Ca5Te3O14 (Cmce) | DFT-r2SCAN | nearest neighbours (Te–O): 1.87 Å | nearest neighbours (Ca–O): 2.26 Å
C7H8N2 (I-4) | r2SCAN+rVV10 | nearest neighbours (H–N): 1.02 Å | nearest neighbours (C–H): 1.08 Å | nearest neighbours (C–N): 1.31 Å | nearest neighbours (C–C): 1.39 Å
YRuGa4 (Pmma) | DFT-r2SCAN | nearest neighbours (Ru–Ga): 2.36 Å | nearest neighbours (Y–Ru): 2.93 Å
TlPO2F2 (Cmcm) | r2SCAN+rVV10 | nearest neighbours (P–O): 1.48 Å | nearest neighbours (P–F): 1.57 Å | nearest neighbours (Tl–O): 2.87 Å
YZrRu2 (Fm-3m) | DFT-r2SCAN | nearest neighbours (Y–Ru): 2.88 Å | nearest neighbours (Zr–Ru): 2.88 Å
YWB3 (P21/m) | DFT-r2SCAN | nearest neighbours (B–B): 1.79 Å | nearest neighbours (W–B): 2.29 Å | nearest neighbours (Y–B): 2.63 Å
CrPd12Sn3 (P4/mmm) | DFT-r2SCAN | nearest neighbours (Cr–Pd): 2.75 Å | nearest neighbours (Pd–Pd): 2.75 Å | nearest neighbours (Pd–Sn): 2.82 Å
NiIr5 (Amm2) | DFT-r2SCAN | nearest neighbours (Ir–Ir): 2.63 Å | nearest neighbours (Ni–Ir): 2.64 Å